Computed values

CoSi2(111) (bare, Si-Co-Si termination), surface Co atom (bonded to 7 Si, and to Cl of the adsorbate; 0.5 Å below the adsorbate-free surface's top heavy atom) beside reacted BCl3 (split into BCl2 (on Co and Si) and Cl (on Co and Si)), adsorption density 0.91 nm⁻²
functional: r2SCAN on r2SCAN+rVV10 geometries
remark: other products may be lower
Bader charge of Co (ground state): -0.78 e
Bader charge of Co (with the core hole, counting its charge): -0.54 e